First-principles data

## an O vacancy near the interface of amorphous Al2O3 on amorphous InGa3Zn2O8, 4.9 Å into the amorphous InGa3Zn2O8 from interface 1, at a site bonded to 1 Ga + 1 In + 1 Zn
DFT-HSE06 results
remark: one site in one model; a metastable level; the glass itself may hold the carrier; a lower structure may be missing; this method missed its lab check
vertical defect level above the valence band edge of amorphous InGa$_3$Zn$_2$O$_8$, charge state +1 to +2: 1.66 eV
relaxation energy after the vertical transition from charge +1 to +2: 1.05 eV
configuration coordinate displacement ΔQ for the +2/+1 transition: 4.0 amu^½ Å